formula	space group	system	method	calculated E_gap [eV]
NiHfAs2	Pnma, no. 62	(001) surface plane, d_slab = 19.4 Å	DFT-HSE06	0.00